First-principles data

Crystal	Space group	Case	Method	Remark	Result
InNbO$_{4}$	Pnc2, orthorhombic	(001) plane strained biaxially by +1.2%	DFT (r2SCAN)	-	energy relative to the unstrained structure 3.227 meV per atom; half-trace of the in-plane stress tensor (compression negative) 3.528 GPa
2H-Au	-	uniaxial strain ∥ [11$\bar{2}$0]: -0.5%	OFR2	doubtful: the k-mesh, or the interpolation on it, may be too coarse	energy relative to the unstrained structure 0.203 meV per atom; uniaxial normal stress (compression negative) -0.777 GPa
AlSb	F-43m	+2.4% biaxial strain in the (110) plane	DFT (r2SCAN)	-	energy relative to the unstrained structure 12.17 meV per atom; half-trace of the in-plane stress tensor (compression negative) 2.677 GPa
BaHfBi$_{2}$	R$\bar{3}$m, rhombohedral	(0001) plane strained biaxially by -2%	PET-OMat-S (machine-learned potential)	-	energy relative to the unstrained structure 4.959 meV per atom; half-trace of the in-plane stress tensor (compression negative) -1.126 GPa
Pb$_{5}$SnS$_{5}$Se	P3m1, trigonal	+3.6% (0001) biaxial strain, out-of-plane dimension fixed	AM05	-	energy relative to the unstrained structure 24.23 meV per atom; half-trace of the in-plane stress tensor (compression negative) 3.830 GPa
Na$_{4}$H$_{2}$O$_{2}$BrCl	Pm, monoclinic	uniaxial strain ∥ [010]: -1%	DFT-PBEsol	-	energy relative to the unstrained structure 0.290 meV per atom; uniaxial normal stress (compression negative) -0.590 GPa
Pb$_{4}$CdSTe$_{4}$	R$\bar{3}$m, rhombohedral	+1.6% (0001) biaxial strain, out-of-plane dimension fixed	DFT-PBEsol	-	energy relative to the unstrained structure 5.194 meV per atom; half-trace of the in-plane stress tensor (compression negative) 1.651 GPa
Mn$_{2}$OsSi	Pmmm, orthorhombic	+2.4% (100) biaxial strain, out-of-plane dimension fixed	MACE-MPA-0 (machine-learned potential)	-	energy relative to the unstrained structure 17.55 meV per atom; half-trace of the in-plane stress tensor (compression negative) 9.183 GPa
open-framework Si (Si24)	Cmcm	+0.8% uniaxial strain along [010]	DFT (LDA)	-	energy relative to the unstrained structure 0.764 meV per atom; uniaxial normal stress (compression negative) 1.443 GPa
CdZn$_{3}$S$_{3}$Te	P3m1, trigonal	uniaxial strain ∥ [1$\bar{1}$00]: +1.5%	PET-MAD-S 1.6 (machine-learned potential)	-	energy relative to the unstrained structure 1.094 meV per atom; uniaxial normal stress (compression negative) 1.016 GPa
rock-salt InN	Fm-3m	+2.25% shear strain between [110] and [001]	DFT (r2SCAN)	-	energy relative to the unstrained structure 2.692 meV per atom; σ$_{shear}$ 3.039 GPa
Co$_{2}$FeAl	Fm$\bar{3}$m, cubic	uniaxial strain ∥ [001]: -1.2%	SevenNet-l3i5 (machine-learned potential)	-	energy relative to the unstrained structure 0.191 meV per atom; uniaxial normal stress (compression negative) -0.459 GPa
Ba6S5Te	C2/m	+6.75% shear strain between [001] and [010]	PET-MAD-S 1.6 (machine-learned potential)	-	energy relative to the unstrained structure 11.84 meV per atom; σ$_{shear}$ 1.638 GPa
BaZnO2	Cmcm	-1.5% biaxial strain in the (001) plane, other dimensions held	DFT-PBEsol	-	energy relative to the unstrained structure 6.933 meV per atom; half-trace of the in-plane stress tensor (compression negative) -4.454 GPa
CaO$_{2}$	Cmcm, orthorhombic	(001) plane strained biaxially by -1.5%	AM05	-	energy relative to the unstrained structure 3.292 meV per atom; half-trace of the in-plane stress tensor (compression negative) -2.413 GPa
N	C2/c, monoclinic	uniaxial strain ∥ [001]: +1%	PET-OMAD-S+D3(BJ) (machine-learned potential)	doubtful: it relaxed to a cell whose proportions differ from the given one's by over 8%	energy relative to the unstrained structure 0.056 meV per atom; uniaxial normal stress (compression negative) 0.048 GPa
rocksaline MgMoN$_{2}$	-	uniaxial strain ∥ [11$\bar{2}$0]: +1.6%	DFT-PBEsol	-	energy relative to the unstrained structure 3.549 meV per atom; uniaxial normal stress (compression negative) 7.746 GPa
Ag$_{2}$ZnSiS$_{4}$	I$\bar{4}$, tetragonal	uniaxial strain ∥ [110]: +0.8%	DFT (r2SCAN)	-	energy relative to the unstrained structure 0.252 meV per atom; uniaxial normal stress (compression negative) 0.488 GPa
SrBi2O6	P-31m	+4.5% biaxial strain in the (10-10) plane, other dimensions held	DFT-PBEsol	-	energy relative to the unstrained structure 30.95 meV per atom; half-trace of the in-plane stress tensor (compression negative) 6.214 GPa
D022 VAl$_{3}$	-	uniaxial strain ∥ [100]: -0.8%	MACE-MPA-0 (machine-learned potential)	-	energy relative to the unstrained structure 0.243 meV per atom; uniaxial normal stress (compression negative) -0.688 GPa
MgSbSe$_{2}$I	C2/m, monoclinic	uniaxial strain ∥ [100]: +0.8%	DFT-PBEsol	-	energy relative to the unstrained structure 0.218 meV per atom; uniaxial normal stress (compression negative) 0.327 GPa
AlB2-type TaB$_{2}$	-	(10$\bar{1}$0) plane strained biaxially by -1.2%	PET-MAD-S 1.6 (machine-learned potential)	-	energy relative to the unstrained structure 4.663 meV per atom; half-trace of the in-plane stress tensor (compression negative) -6.821 GPa
Sc6AlN7	Immm	+1.6% biaxial strain in the (001) plane, other dimensions held	r²SCAN+rVV10	-	energy relative to the unstrained structure 9.384 meV per atom; half-trace of the in-plane stress tensor (compression negative) 8.319 GPa
Ba$_{2}$WO$_{5}$	Pnma, orthorhombic	uniaxial strain ∥ [001]: +3%	DFT-PBEsol	-	energy relative to the unstrained structure 4.933 meV per atom; uniaxial normal stress (compression negative) 3.471 GPa